Formula & Symmetry & System & Theory & Remark & Result \\
\hline
RbCsMgBr4 & I4mm & - & GGA-PBEsol & - & B0 17 GPa \\
PdZr₂ & I4/mcm, #140 & - & DFT-LDA & - & calculated bandgap 0.0 eV \\
Rb₃YCl₆ & R3̄, #148 & - & HISS & - & electron band mass 0.48 m_0 \\
SrZn₂Cl₆ & C2/m, #12 & - & AM05 & doubtful & harmonic mean of the directional hole effective masses 2.362 m_0 \\
Rb₂ZnO₂ & Ibam, #72 & - & r2SCAN meta-GGA & - & enthalpy of formation -1.4 eV atom⁻¹ \\
TiVW & P4/nmm & - & MACE-MPA-0 (machine-learned potential) & - & V/N 16 Å³ per atom \\
ZrTaC & R3m, #160 & - & r2SCAN meta-GGA & - & mass per unit volume 10.20 g/cm³; mean nearest-neighbour (NN) spacing 2.213 Å; length of lattice vector a 3.222 Å; lattice parameter c 15.43 Å; average Zr-site bond length (3 nearest neighbors) 2.303 Å \\
IrPt2Cu & Pmmm & - & vdW-DF-cx & - & V/N 14 Å³ per atom \\
Nb2CrMo3 & R-3m & - & r2SCAN+rVV10 & - & V/N 16 Å³ per atom \\
LaYBi2 & C2/m & - & DFT-LDA & - & average DOS within approximately ±0.4 eV of the Fermi level 0.188 states/eV per atom \\
Ti₂CuPd₅ & I4/mmm, #139 & (001) biaxial strain, ε = -1.2% & r2SCAN meta-GGA & - & calculated bandgap 0.0 eV \\
NaGaSe₂ & I4̄2d, #122 & - & GGA-PBEsol & - & elastic stiffness constant C44 16.46 GPa \\
CsErS₂ & R3̄m, #166 & - & GGA-PBEsol & - & lowest optical phonon frequency at Γ (imaginary shown as negative) 56.49 cm-1 \\
Ti₂WAl₃ & Cmmm, #65 & - & r2SCAN meta-GGA & - & V/N 16 Å³ per atom \\
Y₂NiMg & P4/mmm, #123 & same cell size and shape as Y₂NiZn & r2SCAN meta-GGA & doubtful & electron-phonon resistivity at 300 K 25 μΩ-cm \\
InSn & P4/mmm, #123 & [100] axis strained uniaxially by -2% & HSE06 hybrid DFT & - & average DOS within approximately ±0.2 eV of the Fermi level 0.433 states/eV per atom; mean Fermi velocity ⟨vF⟩ 12.28 10⁵ m/s \\
NiCo₂Pd & P4mm, #99 & - & PET-OMat-S (machine-learned potential) & - & arithmetic mean of the Voigt and Reuss shear moduli 85.11 GPa; VRH Young's modulus 220.1 GPa; elastic stiffness constant C11 321.0 GPa; elastic stiffness constant C12 77.41 GPa; elastic stiffness constant C13 140.4 GPa; elastic stiffness constant C33 238.8 GPa \\
LiCo₂GaS₄ & I4̄2m, #121 & - & HSE06 hybrid DFT & - & calculated bandgap 3.5 eV \\
SrLaPt₂Sb₂ & P3̄m1, #164 & - & HSE06 hybrid DFT & without LO-TO splitting & maximum zone-center phonon frequency (no LO-TO splitting) 193 cm-1 \\
Si₅C₃ & R3m, #160 & [0001] axis strained uniaxially by +2% & r2SCAN meta-GGA & - & length of lattice vector a 3.156 Å; lattice parameter c 34.95 Å; mass per unit volume 2.916 g/cm³; mean nearest-neighbour (NN) spacing 1.899 Å; min. C–1NN distance 1.650 Å; maximum distance from C to its first-shell neighbors 1.928 Å \\
Ca₃WO₆ & C2/m, #12 & [100] axis strained uniaxially by +3% & HSE06 hybrid DFT & - & calculated minimum direct energy gap 4.555 eV \\
Ru3AlNi2 & P3m1 & - & PET-OMat-S (machine-learned potential) & - & lowest optical phonon frequency at Γ (imaginary shown as negative) 86.89 cm-1 \\
In₃GaP₃As & Pmm2, #25 & - & PET-OMAD-S (machine-learned potential) & - & enthalpy of formation -0.2 eV atom⁻¹ \\
MgCdCu4O6 & Pmm2 & - & HSE06 hybrid DFT & - & V/N 11 Å³ per atom \\